Simulation summary

DFT (PBEsol) run on rhombohedral intermetallic Zn4GaAl7 [R3m] finished: mean atomic volume = 17 Å^3/atom